Computed values

formula & symmetry & system & method & remark & enthalpy of formation [eV atom⁻¹] \\
\hline
NpLi3Se4 & Fmmm & - & N12 & doubtful: it includes the strain energy of another functional's geometry & -1.0 \\
CoIr5 & Cmmm & - & RPA@r2SCAN & doubtful: it includes the strain energy of another functional's geometry & 0.0 \\
BaZnBiSb & I4/mmm & - & LDA & - & -0.6 \\
Ga2Mn7O6 & C2/m & - & HSE06 & doubtful: it includes the strain energy of another functional's geometry & -1.3 \\
Cu2AgRh & Pmm2 & - & HSE06 & - & 0.1 \\
Ta4Te5S3 & Cm & - & optB88-vdW & doubtful: it includes the strain energy of another functional's geometry & -0.7 \\
Cd6Si2NF & Fm-3m & - & PET-MAD-S 1.6 (machine-learned potential) & - & 0.2 \\
GaAgTeS & I212121 & - & r²SCAN & - & -0.5 \\
InGa2Al2P5 & C2221 & - & SevenNet-l3i5 (machine-learned potential) & - & -0.5 \\
CuSn2O3 & Pmmn & - & LDA & doubtful: it includes the strain energy of another functional's geometry & -1.2 \\
RhZrLiSi & F-43m & - & PBEsol & - & -0.8 \\
RhNaS2 & P-3m1 & - & RPA@r2SCAN & - & -1.0 \\
SnZr2La & Cmcm & - & r²SCAN & - & -0.5 \\
ordered Zn0.5Cd0.5S0.25Se0.75 & P-421m & - & MS2 & doubtful: it includes the strain energy of another functional's geometry & -0.6 \\
ordered Hf0.5Zr0.5Sb0.5As0.5 & P-3m1 & - & mBEEF & - & -1.0 \\
CuIn5 & Cmmm & - & r²SCAN & - & 0.1 \\
SnTi5 & Cmmm & - & r2SCAN+SOC & - & -0.2 \\
PdCoGeSi3 & R3m & - & RPA@r2SCAN & - & -0.2 \\
ordered La4AlSbSe0.5S1.5 & C2/m & - & r2SCAN+SOC & doubtful: it includes the strain energy of another functional's geometry & -1.6 \\
Mo2PtSi2 & C2/m & - & PET-OMat-S (machine-learned potential) & - & -0.3 \\
L12 Pt3Ge & - & - & rVV10 & - & -0.2 \\
Ga2Ag2Y & I4/mmm & - & HSE06 & - & -0.3 \\
ZnLaP & P63/mmc & - & r²SCAN & - & -1.0 \\
Cu2TiF6 & P-31m & - & rMS-RPBEl & - & -2.1 \\
GaNiPtPd & P4/nmm & - & LDA & doubtful: it includes the strain energy of another functional's geometry & -0.4 \\
Sc3Sb2Te & C2/m & C2/m ordering & optB88-vdW & doubtful: it includes the strain energy of another functional's geometry & -1.1 \\
Hg2MgSe3 & Cc & - & r²SCAN & - & -0.6 \\
C5Br8F4N2O & C2/c & - & LDA & doubtful: it includes the strain energy of another functional's geometry & -0.1 \\
MnBa2B2O6 & C2/m & FM state & SCAN & doubtful: it includes the strain energy of another functional's geometry & -2.9 \\
Co3Ni3Pt2 & R3m & - & r²SCAN & - & 0.0 \\
Ca2SF2 & P-3m1 & - & RPA@r2SCAN & - & -3.5 \\
In2Au5Cu & Pmm2 & - & r2SCAN-L & doubtful: it includes the strain energy of another functional's geometry & -0.1 \\